Relaxed structures from a DFT study of an As vacancy near the interface of pseudomorphic In0.5Al0.5As on In0.5Ga0.5As(001)

They can include metastable forms and reference structures, such as a clean host or a free molecule. Learned potentials proposed many of the starting structures, and made any amorphous part.

A periodic cell (Al48As191Ga48In96, net moment 1 μB), relaxed in HSE06:
383
Lattice="11.8138 11.8138 0 -11.8138 11.8138 0 0 0 35.1779" pbc="T T T"
As -4.309 4.446 0.698
As 1.591 4.447 0.696
As -1.596 7.397 0.695
As 4.307 7.396 0.694
As -10.222 10.366 0.704
As -4.313 10.351 0.697
As 1.592 10.351 0.695
As 7.498 10.352 0.695
As -7.509 13.309 0.701
As -1.599 13.304 0.696
As 4.311 13.302 0.696
As 10.219 13.306 0.697
As -4.321 16.261 0.699
As 1.593 16.258 0.697
As -1.602 19.213 0.699
As 4.314 19.214 0.7
In 0.001 0.033 2.178
Ga -2.948 2.973 2.173
Ga 2.948 2.976 2.176
In -5.898 5.928 2.167
In 0.002 5.928 2.164
In 5.897 5.925 2.169
Ga -8.856 8.888 2.168
Ga -2.95 8.878 2.171
Ga 2.951 8.876 2.169
Ga 8.853 8.878 2.173
In -5.91 11.831 2.16
In -0.001 11.83 2.162
In 5.906 11.829 2.165
Ga -2.959 14.784 2.167
Ga 2.955 14.783 2.169
In -0.003 17.737 2.16
As -1.585 4.456 3.64
As 4.302 4.459 3.646
As -4.309 7.403 3.643
As 1.586 7.405 3.638
As -7.492 10.361 3.642
As -1.59 10.359 3.636
As 4.312 10.357 3.634
As 10.221 10.359 3.633
As -4.325 13.308 3.632
As 1.588 13.306 3.633
As 7.499 13.307 3.63
As -1.597 16.266 3.629
As 4.322 16.265 3.629
As -4.333 19.22 3.64
As 1.587 19.225 3.62
As -10.233 13.333 3.658
In 0.008 3.017 5.143
Ga -2.939 5.932 5.115
Ga 2.941 5.939 5.122
In -5.891 8.889 5.112
In 0.007 8.892 5.109
In 5.891 8.884 5.117
Ga -8.864 11.84 5.103
Ga -2.958 11.836 5.101
Ga 2.95 11.831 5.106
Ga 8.861 11.835 5.102
In -5.917 14.787 5.097
In -0.004 14.789 5.093
In 5.914 14.788 5.097
Ga -2.964 17.742 5.096
Ga 2.957 17.757 5.08
In -0.003 20.693 5.097
As 1.588 16.288 6.534
As -4.31 4.452 6.568
As 1.567 4.521 6.64
As -1.575 7.418 6.587
As 4.289 7.421 6.596
As -10.222 10.351 6.564
As -4.298 10.36 6.589
As 1.589 10.365 6.584
As 7.491 10.363 6.573
As -7.51 13.322 6.573
As -1.601 13.318 6.559
As 4.321 13.314 6.56
As 10.23 13.314 6.568
As -4.332 16.27 6.563
As -1.597 19.217 6.563
As 4.325 19.217 6.561
In 0.003 0.015 8.029
Ga -2.938 2.983 8.033
Ga 2.941 2.991 8.042
In -5.895 5.934 8.035
In 5.891 5.931 8.032
Ga -8.858 8.871 8.03
Ga 8.853 8.878 8.03
In -5.918 11.833 8.028
In -0.014 11.85 8.036
In 5.898 11.841 8.046
Ga -2.969 14.789 8.025
Ga 2.956 14.82 7.994
In -0.004 17.738 8.023
Ga -2.917 8.89 8.071
Ga 2.939 8.899 8.088
In 0.017 6.048 8.158
As 1.587 13.361 9.442
As -1.577 4.463 9.51
As 4.291 4.476 9.515
As -4.304 7.405 9.506
As -7.494 10.344 9.499
As 10.23 10.345 9.494
As 4.287 10.391 9.532
As -10.223 13.303 9.501
As -4.34 13.318 9.489
As 7.512 13.312 9.495
As -1.601 16.265 9.486
As 4.327 16.262 9.488
As -4.33 19.215 9.503
As 1.593 19.202 9.494
As -1.544 10.361 9.55
As 1.536 7.598 9.701
In 5.912 8.919 10.948
Ga -2.955 11.847 10.94
In -0.019 14.773 10.941
In -0.002 2.963 10.964
Ga -2.927 5.945 10.976
Ga 2.897 5.943 10.972
In -5.9 8.874 10.973
Ga -8.861 11.818 10.961
Ga 8.875 11.829 10.954
Ga 2.83 11.852 10.986
In -5.931 14.785 10.96
In 5.923 14.79 10.956
Ga -2.958 17.732 10.957
Ga 2.953 17.718 10.961
In 0.004 20.677 10.958
In 0.1 9.257 11.348
As -4.299 4.45 12.43
As 1.591 4.428 12.443
As -1.557 7.444 12.42
As 4.363 7.361 12.418
As -10.22 10.335 12.429
As -4.294 10.335 12.428
As 7.528 10.338 12.427
As -1.532 13.231 12.418
As -7.494 13.287 12.432
As 4.322 13.295 12.399
As 10.23 13.295 12.434
As -4.283 16.207 12.417
As 1.596 16.222 12.416
As -1.579 19.19 12.425
As 4.318 19.196 12.424
In 0.146 11.414 13.453
In 5.92 11.824 13.844
In -0.04 5.891 13.865
Ga -2.953 8.832 13.922
In -11.81 11.809 13.893
In -5.897 11.795 13.883
Ga -2.906 14.711 13.883
Ga 2.945 14.712 13.879
Ga -8.857 14.753 13.9
Ga 8.853 14.765 13.894
In -5.855 17.666 13.91
In 0.014 17.7 13.88
In 5.888 17.699 13.892
Ga -2.933 20.663 13.894
Ga 2.956 20.665 13.894
Ga 3.232 8.508 14.224
As 1.539 13.077 15.148
As -1.538 10.347 15.281
As -4.3 13.266 15.349
As -1.567 16.207 15.343
As 4.293 16.207 15.347
As -1.597 4.418 15.369
As 4.332 4.404 15.37
As 1.543 7.29 15.446
As -4.341 7.361 15.366
As -7.494 10.327 15.358
As 4.346 10.334 15.361
As 10.233 10.326 15.363
As -10.222 13.281 15.366
As 7.488 13.278 15.358
As -4.288 19.173 15.361
As 1.591 19.183 15.355
In 0.022 14.621 16.7
In -0.005 2.936 16.829
Ga -2.972 5.892 16.825
In -5.919 8.84 16.833
In 5.941 8.819 16.847
In -0.041 8.882 16.834
Ga -8.855 11.798 16.825
Ga -2.917 11.78 16.786
Ga 2.897 11.79 16.789
Ga 8.861 11.802 16.817
In -5.884 14.732 16.829
In 5.892 14.753 16.821
Ga -2.925 17.681 16.823
Ga 2.943 17.686 16.813
In 0.007 20.656 16.828
Ga 2.975 5.831 16.883
As 1.574 16.151 18.217
As -4.323 4.407 18.295
As 1.588 4.384 18.328
As -1.601 7.362 18.293
As 4.323 7.359 18.306
As -10.216 10.32 18.295
As -4.295 10.312 18.271
As 1.593 10.308 18.296
As 7.509 10.324 18.299
As -7.49 13.27 18.297
As -1.581 13.26 18.27
As 4.287 13.255 18.257
As 10.215 13.275 18.296
As -4.299 16.219 18.292
As -1.584 19.172 18.29
As 4.298 19.169 18.289
In -5.888 11.784 19.748
In 5.887 11.796 19.745
Al -2.935 14.739 19.743
Al 2.942 14.736 19.729
In 0.012 17.654 19.715
In -0.004 5.894 19.765
Al -2.957 8.841 19.753
Al 2.955 8.839 19.761
In -0.001 11.794 19.758
Al -8.847 14.732 19.773
Al 8.852 14.75 19.755
In -5.889 17.692 19.767
In 5.898 17.703 19.757
Al -2.945 20.647 19.754
Al 2.951 20.649 19.753
In 0.001 23.61 19.757
As -1.605 4.412 21.221
As 4.314 4.41 21.227
As -4.313 7.366 21.219
As 1.6 7.367 21.226
As -7.502 10.315 21.212
As -1.601 10.316 21.221
As 4.305 10.318 21.223
As 10.214 10.317 21.218
As -10.215 13.267 21.229
As -4.297 13.271 21.212
As 1.599 13.272 21.218
As 7.493 13.271 21.212
As -1.594 16.219 21.214
As 4.294 16.215 21.204
As -4.301 19.182 21.225
As 1.592 19.155 21.195
In -0.001 2.939 22.687
Al -2.958 5.893 22.686
Al 2.957 5.891 22.689
In -5.908 8.844 22.688
In -0.001 8.847 22.691
In 5.91 8.845 22.688
Al -8.854 11.79 22.685
Al -2.95 11.797 22.686
Al 2.951 11.8 22.687
Al 8.855 11.797 22.679
In -5.895 14.745 22.686
In 0.003 14.749 22.687
In 5.898 14.752 22.68
Al -2.944 17.701 22.683
Al 2.95 17.698 22.676
In 0.003 20.641 22.67
As -4.315 4.416 24.146
As -10.216 10.312 24.14
As -7.504 13.275 24.148
As 10.209 13.276 24.145
As -4.302 16.23 24.15
As -1.598 19.182 24.15
As 4.301 19.179 24.144
As 1.599 4.418 24.151
As -1.603 7.37 24.151
As 4.308 7.372 24.152
As -4.308 10.325 24.151
As 1.598 10.326 24.154
As 7.506 10.326 24.151
As -1.599 13.277 24.152
As 4.304 13.278 24.152
As 1.599 16.23 24.151
In 0 5.897 25.617
Al -2.954 8.851 25.617
Al 2.955 8.852 25.618
In -5.905 11.803 25.618
In 0.001 11.805 25.621
In 5.907 11.805 25.617
Al -8.858 14.755 25.613
Al -2.95 14.757 25.619
Al 2.953 14.758 25.619
Al 8.857 14.757 25.612
In -5.903 17.71 25.616
In 0.002 17.71 25.618
In 5.904 17.71 25.615
Al -2.951 20.664 25.615
Al 2.953 20.659 25.613
In 0 23.612 25.606
As -1.604 4.422 27.078
As 4.307 4.423 27.079
As -4.312 7.377 27.08
As 1.598 7.378 27.081
As -7.51 10.328 27.078
As -1.603 10.331 27.083
As 4.306 10.332 27.083
As 10.214 10.33 27.079
As -10.217 13.28 27.074
As -4.308 13.284 27.082
As 1.598 13.286 27.085
As 7.504 13.285 27.081
As -1.6 16.238 27.084
As 4.304 16.238 27.084
As -4.307 19.191 27.081
As 1.598 19.19 27.083
In 0 2.947 28.541
Al -2.955 5.903 28.545
Al 2.954 5.903 28.544
In -5.908 8.857 28.548
In 0 8.857 28.548
In 5.909 8.857 28.548
Al -8.861 11.809 28.544
Al -2.954 11.811 28.549
Al 2.954 11.812 28.55
Al 8.861 11.811 28.546
In -5.906 14.764 28.547
In 5.907 14.764 28.548
Al -2.952 17.718 28.549
In 0 20.671 28.548
In 0.001 14.766 28.553
Al 2.953 17.718 28.551
As -4.309 4.431 30.012
As 1.597 4.429 30.007
As -1.603 7.383 30.01
As 4.305 7.384 30.011
As -10.216 10.337 30.013
As -4.311 10.337 30.013
As 1.597 10.338 30.013
As 7.506 10.338 30.013
As -7.51 13.29 30.009
As -1.603 13.292 30.015
As 4.305 13.292 30.015
As 10.212 13.291 30.011
As -4.309 16.244 30.013
As 1.597 16.246 30.018
As -1.601 19.199 30.015
As 4.304 19.199 30.016
In 0 0.004 31.478
Al -2.953 2.957 31.478
Al 2.952 2.957 31.475
In -5.907 5.91 31.48
In 0 5.909 31.474
In 5.906 5.911 31.478
Al -8.861 8.866 31.483
Al -2.954 8.864 31.478
Al 2.953 8.864 31.478
Al 8.861 8.865 31.481
In -5.909 11.818 31.478
In 0 11.818 31.479
In 5.908 11.818 31.479
Al -2.955 14.772 31.481
Al 2.954 14.772 31.483
In 0 17.728 31.485
As -1.601 4.439 32.942
As 4.303 4.438 32.941
As -4.309 7.39 32.944
As 1.597 7.389 32.941
As -7.51 10.348 32.947
As -1.603 10.345 32.943
As 4.305 10.345 32.943
As 10.213 10.347 32.946
As -10.217 13.299 32.941
As -4.312 13.298 32.946
As 1.597 13.297 32.945
As 7.506 13.298 32.945
As -1.604 16.253 32.947
As 4.306 16.253 32.948
As -4.311 19.204 32.944
As 1.597 19.208 32.952
In 0.001 2.966 34.407
Al -2.951 5.918 34.41
Al 2.952 5.917 34.409
In -5.906 8.872 34.408
In 0 8.871 34.407
In 5.905 8.87 34.409
Al -8.862 11.83 34.412
Al -2.955 11.824 34.411
Al 2.954 11.823 34.411
Al 8.861 11.826 34.413
In -5.911 14.779 34.41
In -0.001 14.778 34.41
In 5.91 14.779 34.412
Al -2.958 17.732 34.414
Al 2.955 17.734 34.416
In 0 20.692 34.419

A periodic cell (Al48As191Ga48In96, charge -1), relaxed in HSE06:
383
Lattice="11.8138 11.8138 0 -11.8138 11.8138 0 0 0 35.1779" pbc="T T T"
As -4.312 4.445 0.7
As 1.589 4.448 0.699
As -1.597 7.396 0.699
As 4.302 7.396 0.698
As -10.232 10.369 0.705
As -4.314 10.352 0.7
As 1.589 10.351 0.699
As 7.492 10.353 0.698
As -7.511 13.31 0.704
As -1.602 13.304 0.7
As 4.306 13.302 0.699
As 10.215 13.304 0.698
As -4.325 16.264 0.703
As 1.589 16.259 0.699
As -1.61 19.213 0.704
As 4.31 19.212 0.701
In -0.014 0.028 2.189
Ga -2.952 2.969 2.176
Ga 2.945 2.978 2.183
In -5.903 5.925 2.171
In 0 5.928 2.174
In 5.892 5.926 2.178
Ga -8.863 8.891 2.165
Ga -2.951 8.878 2.178
Ga 2.948 8.877 2.178
Ga 8.843 8.878 2.182
In -5.91 11.834 2.166
In -0.005 11.83 2.17
In 5.897 11.826 2.173
Ga -2.963 14.786 2.173
Ga 2.949 14.783 2.176
In -0.01 17.736 2.166
As -1.588 4.45 3.64
As -4.311 7.4 3.642
As 1.582 7.407 3.646
As -7.494 10.359 3.638
As -1.591 10.357 3.643
As 4.305 10.356 3.644
As 10.198 10.362 3.648
As -4.326 13.31 3.638
As 1.583 13.307 3.639
As 7.491 13.306 3.634
As -1.603 16.266 3.637
As 4.317 16.264 3.633
As 1.577 19.235 3.615
As 4.296 4.464 3.656
As -10.234 13.324 3.655
As -4.345 19.226 3.651
In 0.003 3.002 5.138
Ga -2.942 5.928 5.118
Ga 2.937 5.947 5.143
In -5.891 8.891 5.112
In 0.006 8.893 5.127
In 5.878 8.885 5.14
Ga -8.864 11.835 5.106
Ga -2.957 11.837 5.112
Ga 2.941 11.832 5.12
Ga 8.827 11.831 5.129
In -5.92 14.789 5.104
In -0.01 14.787 5.106
In 5.908 14.783 5.106
Ga -2.971 17.745 5.104
Ga 2.95 17.769 5.072
In -0.014 20.697 5.103
As 1.578 16.312 6.521
As -4.315 4.449 6.568
As 1.568 4.497 6.631
As -1.577 7.405 6.588
As 4.272 7.439 6.629
As -10.225 10.35 6.566
As -4.295 10.353 6.588
As 1.583 10.369 6.601
As 7.436 10.382 6.619
As -7.504 13.31 6.574
As -1.597 13.31 6.577
As 4.312 13.317 6.567
As 10.224 13.305 6.566
As -4.339 16.273 6.569
As -1.616 19.231 6.567
As 4.322 19.221 6.555
In -0.004 0.009 8.035
Ga -2.951 2.965 8.031
Ga 2.945 2.976 8.043
In -5.897 5.942 8.034
In 5.883 5.936 8.041
Ga -8.856 8.872 8.034
Ga 8.825 8.886 8.041
In -5.904 11.829 8.035
Ga -2.972 14.791 8.03
Ga 2.943 14.845 7.976
In -0.01 17.756 8.021
In 0.01 6.011 8.144
Ga -2.905 8.892 8.078
Ga 2.92 8.924 8.147
In -0.009 11.849 8.078
In 5.802 11.823 8.131
As 1.589 13.418 9.425
As -1.591 4.44 9.505
As 4.304 4.45 9.515
As -4.299 7.399 9.503
As -7.486 10.34 9.5
As 10.22 10.344 9.499
As -10.224 13.295 9.502
As -4.313 13.3 9.497
As 7.495 13.302 9.493
As -1.622 16.298 9.476
As 4.327 16.272 9.479
As -4.366 19.24 9.521
As 1.595 19.204 9.497
As -1.511 10.308 9.573
As 1.52 7.537 9.685
As 4.139 10.467 9.673
Ga -2.909 11.824 10.945
In -0.041 14.802 10.921
In 5.944 14.82 10.95
In -0.008 2.954 10.966
Ga -2.948 5.912 10.978
Ga 2.899 5.915 10.961
In -5.884 8.874 10.978
In 5.848 8.952 10.95
Ga -8.856 11.812 10.962
Ga 8.859 11.827 10.96
In -5.91 14.767 10.961
Ga -2.978 17.747 10.961
Ga 2.955 17.715 10.969
In 0 20.677 10.96
Ga 2.671 12.034 11.211
In 0.073 9.085 11.406
As -4.3 4.446 12.444
As 1.589 4.412 12.444
As 4.358 7.333 12.417
As -1.622 7.368 12.448
As -10.218 10.332 12.43
As -4.272 10.328 12.426
As 7.51 10.334 12.427
As -1.448 13.178 12.41
As -7.486 13.277 12.433
As 10.223 13.288 12.438
As 4.381 13.381 12.426
As -4.256 16.181 12.421
As 1.606 16.216 12.419
As -1.581 19.19 12.429
As 4.325 19.2 12.424
In 0.62 11.483 13.023
In 5.912 11.831 13.846
In -5.902 5.914 13.9
In -0.043 5.87 13.874
Ga -8.849 8.852 13.897
In -5.873 11.79 13.876
Ga -8.853 14.743 13.897
Ga -2.852 14.664 13.87
Ga 2.977 14.74 13.925
Ga 8.85 14.757 13.904
In -5.846 17.644 13.899
In 0.024 17.696 13.874
Ga -2.941 20.663 13.889
In 0.003 23.618 13.893
Ga -2.893 8.882 13.958
Ga 3.181 8.495 14.192
As -1.398 10.47 15.129
As 1.559 13.081 15.136
As 4.321 10.323 15.332
As -4.27 13.248 15.346
As -1.551 16.196 15.337
As -1.6 4.404 15.383
As 4.337 4.393 15.368
As -4.314 7.388 15.37
As -7.479 10.328 15.357
As 10.228 10.324 15.363
As -10.219 13.274 15.367
As 7.487 13.272 15.37
As 4.318 16.251 15.369
As -4.29 19.165 15.354
As 1.595 19.185 15.356
As 1.525 7.28 15.46
Ga -2.849 11.718 16.723
In 0.04 14.606 16.691
In -0.003 2.927 16.833
Ga -2.966 5.904 16.828
In -5.906 8.841 16.839
In 5.926 8.819 16.82
In -0.08 8.941 16.765
Ga -8.845 11.794 16.821
Ga 2.9 11.802 16.778
Ga 8.86 11.799 16.822
In -5.864 14.718 16.809
In 5.898 14.762 16.826
Ga -2.919 17.671 16.808
Ga 2.951 17.702 16.827
In 0.008 20.656 16.823
Ga 2.971 5.826 16.873
As -1.58 13.247 18.25
As 1.581 16.151 18.216
As -4.313 4.412 18.3
As 1.593 4.377 18.328
As -1.584 7.386 18.273
As 4.322 7.357 18.296
As -10.212 10.319 18.294
As -4.272 10.317 18.258
As 1.594 10.302 18.273
As 7.501 10.313 18.289
As -7.479 13.268 18.29
As 4.298 13.256 18.259
As 10.217 13.269 18.304
As -4.292 16.212 18.284
As -1.582 19.166 18.284
As 4.304 19.182 18.301
In 0 5.909 19.744
Al -2.951 8.841 19.743
Al 2.952 8.843 19.744
In -5.87 11.78 19.731
In 0.008 11.793 19.735
In 5.894 11.796 19.74
Al -2.923 14.728 19.726
Al 2.949 14.737 19.727
In -5.886 17.69 19.75
In 0.017 17.65 19.708
Al -2.947 20.641 19.744
Al -8.839 14.728 19.768
Al 8.858 14.753 19.756
In 5.904 17.705 19.757
Al 2.955 20.655 19.759
In 0.006 23.605 19.756
As -1.596 4.422 21.214
As 4.32 4.41 21.221
As -4.304 7.369 21.218
As 1.606 7.368 21.22
As -7.492 10.323 21.211
As -1.593 10.32 21.212
As 4.306 10.318 21.216
As 10.213 10.312 21.214
As -10.209 13.265 21.228
As -4.289 13.27 21.207
As 1.603 13.269 21.212
As 7.5 13.269 21.212
As -1.592 16.216 21.208
As 4.298 16.217 21.206
As -4.3 19.176 21.22
As 1.593 19.154 21.195
In 0.004 2.944 22.677
Al -2.952 5.894 22.682
Al 2.961 5.891 22.681
In -5.902 8.846 22.681
In 0.002 8.849 22.68
In 5.91 8.844 22.678
Al -8.848 11.791 22.683
Al -2.943 11.796 22.678
Al 2.954 11.799 22.681
Al 8.859 11.795 22.676
In -5.889 14.744 22.676
In 0.007 14.746 22.677
In 5.902 14.751 22.675
Al -2.942 17.697 22.676
Al 2.953 17.699 22.674
In 0.003 20.639 22.666
As -4.311 4.416 24.144
As 1.603 4.418 24.148
As -1.598 7.373 24.149
As 4.311 7.372 24.149
As -10.214 10.312 24.137
As -4.304 10.326 24.148
As 7.507 10.323 24.148
As -7.499 13.278 24.147
As -1.596 13.278 24.149
As 10.214 13.278 24.141
As -4.3 16.228 24.148
As 1.6 16.229 24.149
As -1.598 19.18 24.148
As 4.305 19.182 24.142
As 1.601 10.325 24.15
As 4.306 13.278 24.15
In 0.003 5.898 25.612
Al -2.952 8.852 25.615
Al 2.956 8.852 25.614
In -5.902 11.803 25.614
In 0.003 11.804 25.616
In 5.909 11.804 25.612
Al -8.855 14.756 25.611
Al -2.948 14.756 25.615
Al 2.954 14.758 25.616
Al 8.86 14.756 25.609
In -5.901 17.709 25.61
In 0.004 17.708 25.614
In 5.906 17.71 25.61
Al -2.951 20.662 25.612
Al 2.954 20.659 25.611
In 0.003 23.612 25.601
As -1.602 4.423 27.076
As 4.308 4.424 27.078
As -4.31 7.377 27.079
As 1.599 7.378 27.08
As -7.508 10.329 27.077
As -1.601 10.332 27.083
As 4.307 10.332 27.082
As 10.215 10.331 27.076
As -10.215 13.28 27.073
As -4.306 13.284 27.082
As 1.599 13.285 27.084
As 7.506 13.284 27.079
As -1.599 16.237 27.083
As 4.306 16.239 27.082
As -4.306 19.19 27.08
As 1.599 19.19 27.082
In 0.001 2.947 28.54
Al -2.954 5.903 28.544
Al 2.955 5.904 28.544
In -5.908 8.856 28.547
In 0.001 8.857 28.546
In 5.909 8.857 28.546
Al -8.861 11.809 28.543
Al -2.953 11.811 28.549
Al 2.954 11.812 28.548
Al 8.862 11.81 28.544
In -5.906 14.764 28.546
In 5.908 14.764 28.546
Al -2.952 17.717 28.548
In 0.001 20.671 28.546
In 0.001 14.765 28.551
Al 2.953 17.718 28.55
As -4.31 4.431 30.012
As 1.597 4.43 30.007
As -1.603 7.384 30.011
As 4.305 7.384 30.011
As -10.217 10.338 30.013
As -4.312 10.338 30.014
As 1.597 10.338 30.013
As 7.505 10.338 30.012
As -7.51 13.29 30.01
As -1.603 13.292 30.016
As 4.305 13.292 30.014
As 10.212 13.291 30.01
As -4.31 16.245 30.013
As 1.597 16.246 30.018
As -1.602 19.199 30.014
As 4.304 19.199 30.017
In -0.002 0.004 31.48
Al -2.954 2.957 31.479
Al 2.951 2.958 31.476
In -5.908 5.91 31.482
In -0.001 5.909 31.476
In 5.905 5.911 31.479
Al -8.863 8.866 31.485
Al -2.955 8.864 31.479
Al 2.952 8.864 31.479
Al 8.859 8.865 31.48
In -5.911 11.818 31.482
In -0.001 11.817 31.481
In 5.907 11.817 31.48
Al -2.956 14.772 31.483
Al 2.953 14.772 31.483
In -0.002 17.727 31.486
As -1.602 4.438 32.943
As 4.301 4.438 32.943
As -4.31 7.39 32.946
As 1.595 7.39 32.942
As -1.604 10.345 32.945
As 4.303 10.345 32.944
As 10.21 10.346 32.946
As -10.219 13.301 32.942
As -4.314 13.299 32.948
As 1.595 13.297 32.947
As 7.503 13.298 32.945
As -1.606 16.254 32.95
As 4.304 16.253 32.949
As -4.313 19.205 32.944
As -7.513 10.348 32.951
As 1.593 19.209 32.953
In -0.002 2.965 34.413
Al -2.953 5.917 34.414
Al 2.949 5.917 34.412
In -5.907 8.872 34.413
In -0.001 8.87 34.412
In 5.902 8.87 34.413
Al -8.867 11.833 34.417
Al -2.957 11.824 34.415
Al 2.95 11.823 34.415
Al 8.856 11.824 34.415
In -5.913 14.781 34.415
In -0.004 14.777 34.414
In 5.906 14.777 34.416
Al -2.962 17.733 34.417
Al 2.952 17.733 34.418
In -0.006 20.69 34.423
